Simulation summary

Q: What does r²SCAN+rVV10 give for atomic O adsorbed on hydroxylated bixbyite Y2O3(111), with 3.1 bridging OH per nm² (0.52 adsorbates per nm²) (remark: a bond of the surface opens)?
A: The shortest adsorbate–surface O–Y distance is 2.29 angstrom and the shortest bond from adsorbate O to surface O is 1.50 angstrom.